| formula | space group | case | functional | remark | surface formation energy [J/m2] |
|---|---|---|---|---|---|
| Ti4GaN2 | Cmcm | (131) surface | DFT-r2SCAN | - | 2.13 |
| Mg₂Sn₂As₃P (100) | C2, No. 5 | - | DFT-r2SCAN | - | 0.75 |
| Fe₂Zn (101̄1) | P3̄m1, No. 164 | - | DFT-r2SCAN | - | 2.03 |
| Ga₂SiTe (101) | I4̄2d, No. 122 | - | r2SCAN+rVV10 | - | 0.84 |
| Na7Cd2 | P-3m1 | (20-21) surface | r2SCAN+rVV10 | - | 0.34 |
| Na₂Sr₆Ir (331) | Fm3̄m, No. 225 | - | DFT-r2SCAN | perhaps lowered by a distortion | 0.31 |
| Nd₅CuBi₃ (213̄0) | P6₃/mcm, No. 193 | - | r2SCAN+rVV10 | - | 1.05 |
| LiLa₂NbO₆ (010) | P2₁/c, No. 14 | - | DFT-r2SCAN | - | 0.96 |
| LaIrPO | P4/nmm | (102) surface | DFT-r2SCAN | - | 0.83 |
| YbNi4Cd | F-43m | (331) surface | DFT-r2SCAN | - | 1.80 |
| AgInAl4Te8 | C2 | (100) surface | DFT-r2SCAN | - | 0.35 |
| BaZn7O8 | P3m1 | (11-20) surface | DFT-r2SCAN | - | 0.30 |
| CuHg2BS4 | I-4 | (100) surface | DFT-r2SCAN | - | 0.35 |
| Cs₂Mg₃SnP₄ (001) | Ibam, No. 72 | - | DFT-r2SCAN | - | 0.26 |
| Zr2Ga | I4/mcm | (101) surface | DFT-r2SCAN | - | 1.80 |
| TiW2Ge6 | C222 | (130) surface | DFT-r2SCAN | - | 1.29 |